r2SCAN+rVV10 gives a free-standing ZrO₂ slab (parent phase: monoclinic P21/c, orientation: (001), cation layers: 8) (2 H₂O(ads) per side per cell, cell area 27 Å²) (remark: this method missed its lab check) a surface energy (mean of both faces, relative to the crystal and free H2O at 0 K) of -0.1 J/m2 and an energy change from the bare film (per H2O taken up, negative if favorable) of -1.579 eV.
HSE06 on r2SCAN+rVV10 geometries gives a free-standing (001) film of 6 cation layers cut from polar orthorhombic (Pca21) Hf0.5Zr0.5O2 (polar axis c, Hf and Zr in alternate planes, with 1 × (OH⁻ added on the positive face and H⁺ added on the negative face) per 26 Å² cell) (remark: not checked against measurements) a surface energy (mean of both faces, relative to the crystal and free H2O at 0 K) of 1.2 J/m2, an energy relative to the bulk monoclinic (P21/c) phase and free H2O at 0 K of 399.9 meV per cation and an energy of the crystal that it was cut from relative to the bulk monoclinic (P21/c) phase of 67.1 meV per cation.
rev-vdW-DF2 gives the (1 0 1) surface plane of titanium monosilicide [Pnma, orthorhombic] (outer planes as cut: TiSi/Ti/Ti/TiSi at depths of 0.0/1.0/1.4/2.4 Å, axes: 6.5 × 3.6 × 5.0 Å) (remark: not checked against measurements) a surface energy (at mid-range chemical potentials) of 3.0 J/m2, a surface energy (Si-poor limit) of 2.9 J/m2 and a surface energy (Si-rich limit) of 3.1 J/m2.
LDA on r2SCAN+rVV10 geometries predicts that an unsupported 4-cation-layer slab model of the rutile (P42/mnm) SnO₂ (110) surface (2×1 cell, with 2 × (O replaced by 2 F) on each face per 43 Å² cell) (remark: not checked against measurements) has a surface energy (mean of both faces, relative to the crystal and free HF and H2O at 0 K) of 0.0 J/m2, an energy relative to the bulk rutile (P42/mnm) phase and free HF and H2O at 0 K of -7.8 meV per cation, an energy change from the bare film (per O replaced by 2 F, taking up HF and giving off H2O, negative if favorable) of -1.837 eV and a magnitude of the difference between its faces' vacuum levels of 0.00 eV.
LDA on r2SCAN+rVV10 geometries gives a freestanding (001)-oriented HfO₂ thin film 6 cation layers thick, cut from the ferroelectric orthorhombic Pca2_1 phase (polar c axis, +1.5% in-plane biaxial strain, 1 OH⁻ on the P+ face and 1 H⁺ on the P− face per 27 Å²) (remark: not checked against measurements) a surface energy (mean of both faces, relative to the equally strained crystal and free H2O at 0 K) of 1.3 J/m2, an energy relative to the bulk monoclinic (P21/c) phase without strain and free H2O at 0 K of 468.6 meV per cation and an energy of the equally strained crystal that it was cut from relative to the bulk monoclinic (P21/c) phase without strain of 92.3 meV per cation.
optB88-vdW//rev-vdW-DF2 predicts that the (102) surface of NiSi [Pnma] (outer planes as cut: Ni/Si/Ni/Si2 at depths of 0.0/0.5/0.6/0.9 Å, axes: 5.2 × 3.4 × 5.6 Å) (remark: not checked against measurements) has a surface energy of 2.0 J/m2.
r2SCAN on r2SCAN+rVV10 geometries gives a free-standing rock-salt (Fm-3m) MgO(110) slab with 10 cation layers (2×2 slab, coverage of 5 HF per 50 Å² on each face) (remark: not checked against measurements) a surface energy (mean of both faces, relative to the crystal and free HF at 0 K) of -1.8 J/m2, an energy relative to the bulk rock salt (Fm-3m) phase and free HF at 0 K of -277.9 meV per cation and an energy change from the bare film (per HF taken up, negative if favorable) of -2.670 eV.
r2SCAN+rVV10//rev-vdW-DF2 predicts that the (110) surface of ZrSi2 [Cmcm] (outer planes as cut: Si/Si/Si/Si at depths of 0.0/0.7/1.1/1.8 Å, axes: 3.7 × 14.8 × 3.7 Å) (remark: not checked against measurements) has a surface energy (at mid-range chemical potentials) of 2.0 J/m2.
RPBE//rev-vdW-DF2 predicts that the (1 0 3) surface plane of zirconium trialuminide [I4/mmm, tetragonal] (outer planes as cut: Zr/Al/Zr/Al at depths of 0.0/0.5/0.9/1.3 Å, axes: 4.0 × 4.0 × 17.3 Å) (remark: not checked against measurements) has a surface energy (at mid-range chemical potentials) of 2.1 J/m2.
r2SCAN+rVV10//rev-vdW-DF2 gives the (3 1 1) surface plane of platinum dialuminide [Fm3̄m, cubic] (outer planes as cut: Al/Pt/Al/Al at depths of 0.0/0.4/0.9/1.8 Å) (remark: not checked against measurements; the surface reconstructs far from this termination) a surface energy of 1.7 J/m2.
r2SCAN+rVV10//rev-vdW-DF2 predicts that the (0 1 0) surface plane of scandium monosilicide [Cmcm, orthorhombic] (outer planes as cut: Sc/Sc/Si/Si at depths of 0.0/2.2/2.8/4.4 Å, axes: 4.0 × 9.9 × 3.7 Å) (remark: not checked against measurements) has a surface energy (at mid-range chemical potentials) of 3.0 J/m2.
LDA on r2SCAN+rVV10 geometries gives a freestanding 6-cation-layer (100) slab cleaved from bulk C2/m β-Ga₂O₃ (indexed on a 12.2 × 3.0 × 5.8 Å cell, 2×1 cell, with 2 × (O replaced by NH) on each face per 35 Å² cell) (remark: not checked against measurements) a surface energy (mean of both faces, relative to the crystal and free NH3 and H2O at 0 K) of 1.0 J/m2, an energy relative to the bulk β (C2/m) phase and free NH3 and H2O at 0 K of 187.4 meV per cation and an energy change from the bare film (per O replaced by NH, taking up NH3 and giving off H2O, negative if favorable) of 0.270 eV.
r2SCAN on r2SCAN+rVV10 geometries predicts that a free-standing (10-10) film of 6 cation layers cut from wurtzite (P63mc) ZnO (2×1 cell, with 2 NH3 taken up on each face per 34 Å² cell) (remark: not checked against measurements) has a surface energy (mean of both faces, relative to the crystal and free NH3 at 0 K) of 0.1 J/m2, an energy relative to the bulk wurtzite (P63mc) phase and free NH3 at 0 K of 21.9 meV per cation and an energy change from the bare film (per NH3 taken up, negative if favorable) of -1.040 eV.
LDA on rescaled PBEsol geometries predicts that the (2 2 -1) surface of WSi2 (C11b structure, unreconstructed, vicinal to (110), second lowest-energy edge termination in PBEsol at midway chemical potentials, whose least coordinated atom is Si with 5 neighbours, stoichiometric) (remark: not checked against measurements) has a surface energy of 2.7 J/m2.
LDA on r2SCAN+rVV10 geometries predicts that an unsupported (001) thin film of brookite-phase TiO₂ with 4 cation layers (pristine surface, indexed using lattice parameters 9.2, 5.4 and 5.1 Å) (remark: not checked against measurements) has a surface energy (mean of both faces) of 1.3 J/m2 and a magnitude of the difference between its faces' vacuum levels of 0.00 eV.
r2SCAN+rVV10//rev-vdW-DF2 gives the (2 2 1) surface plane of cobalt disilicide [Fm3̄m, cubic] (outer planes as cut: Si2/Co/Si2/Co at depths of 0.0/0.4/0.9/1.3 Å) (remark: not checked against measurements) a surface energy (at mid-range chemical potentials) of 2.2 J/m2.
RPBE on rescaled PBEsol geometries gives the (2 1̄ 1)-oriented surface of ruthenium monoaluminide [Pm3̄m, cubic] (unreconstructed, vicinal to Al-ended (100), third lowest-energy edge termination in PBEsol at midway chemical potentials, whose least coordinated atom is Ru with 8 neighbours, with 1 fewer Al atom per period than the crystal and its terraces would have) (remark: not checked against measurements) a surface energy (chemical potentials midway between the pure elements' limits) of 2.4 J/m2.
one-shot HSE06 on r2SCAN+rVV10 orbitals and geometries predicts that a free-standing wurtzite (P6_3mc) GaN(0001) slab with 10 cation layers (2×2 supercell, 3 OH⁻ adsorbed on the positive surface and as many H⁺ on the negative surface per 35 Å² cell) (remark: not checked against measurements) has a surface energy (mean of both faces, relative to the crystal and free H2O at 0 K) of 0.2 J/m2 and an energy relative to the bulk wurtzite (P63mc) phase and free H2O at 0 K of 25.9 meV per cation.
rev-vdW-DF2 predicts that the (1 1 0) surface plane of Mo₃Al [Pm3̄n, cubic] (outer planes as cut: Al2/Mo2/Mo2/Mo2 at depths of 0.0/0.9/1.8/2.6 Å) (remark: not checked against measurements) has a surface energy (at mid-range chemical potentials) of 2.5 J/m2, a surface energy (Al-poor limit) of 2.6 J/m2 and a surface energy (Al-rich limit) of 2.4 J/m2.
PBEsol on r2SCAN+rVV10 geometries predicts that an isolated slab of 8 cation layers cleaved from bulk α-Al₂O₃ (corundum, R3̄c) along the (011̄2) plane (Miller indices referred to a 4.8 × 4.8 × 13.0 Å cell, 2 HF adsorbed per 24 Å² surface cell on each side) (remark: not checked against measurements) has a surface energy (mean of both faces, relative to the crystal and free HF at 0 K) of -0.8 J/m2, an energy relative to the bulk α (corundum, R-3c) phase and free HF at 0 K of -148.1 meV per cation and an energy change from the bare film (per HF taken up, negative if favorable) of -1.984 eV.
r2SCAN+rVV10 on rescaled PBEsol geometries predicts that the (2 4 3) surface plane of scandium trialuminide (L12 structure, unreconstructed, vicinal to (111), lowest-energy edge termination in PBEsol at midway chemical potentials, whose least coordinated atom is Sc with 6 neighbours, with 0.33 more Sc atoms per period than the crystal and its terraces would have) (remark: not checked against measurements) has a surface energy (chemical potentials midway between the pure elements' limits) of 1.7 J/m2.
rev-vdW-DF2 gives the (0 1 1) surface plane of titanium disilicide [Fddd, orthorhombic] (outer planes as cut: Ti2/Si2/Si2/Ti2 at depths of 0.0/1.0/2.0/3.0 Å, axes: 4.8 × 8.3 × 8.5 Å) (remark: not checked against measurements) a surface energy (at mid-range chemical potentials) of 2.9 J/m2, a surface energy (Si-poor limit) of 2.9 J/m2 and a surface energy (Si-rich limit) of 3.0 J/m2.
r2SCAN+rVV10 on rescaled PBEsol geometries predicts that the (4 0 1) surface plane of nickel monoaluminide [Pm3̄m, cubic] (unreconstructed vicinal with (100) terraces ending in Al, next-to-lowest-energy edge termination in PBEsol with chemical potentials halfway between their limits, least coordinated site 6-coordinate Al, 0.5 extra Al per repeat compared with bulk and terraces) (remark: not checked against measurements; may include a rearrangement that the flat terrace's cell can't make) has a surface energy (chemical potentials midway between the pure elements' limits) of 2.6 J/m2.
optB88-vdW//rev-vdW-DF2 gives the (1 0 0) surface plane of nickel disilicide [Fm3̄m, cubic] (outer planes as cut: Si2/Ni/Si2/Ni at depths of 0.0/1.4/2.7/4.1 Å) (remark: not checked against measurements; in this method the crystal is unstable against its neighbouring phases) a surface energy (at mid-range chemical potentials) of 1.5 J/m2.
RPBE//rev-vdW-DF2 predicts that the (1 0 2) surface plane of moly disilicide [I4/mmm, tetragonal] (outer planes as cut: Si/Si/Mo/Si at depths of 0.0/0.4/0.8/1.2 Å, axes: 3.2 × 3.2 × 7.9 Å) (remark: not checked against measurements) has a surface energy (at mid-range chemical potentials) of 2.3 J/m2.
HSE06 on r2SCAN+rVV10 geometries gives a free-standing wurtzite (P6_3mc) AlN(101̄0) slab with 5 cation layers (clean surface) (remark: not checked against measurements) a surface energy (mean of both faces) of 2.3 J/m2, an energy relative to the bulk wurtzite (P63mc) phase of 451.9 meV per cation and a magnitude of the difference between its faces' vacuum levels of 0.00 eV.